Calculated properties

Compound  Space group  Functional  Result
MgPt₂SrTi  I-4m2  MACE-MPA-0 (machine-learned potential)  volume 21.6 Å3/atom
InCu3S2  C2/m  GGA-PBEsol  Debye temperature Θ_D from the average sound velocity 219.2 K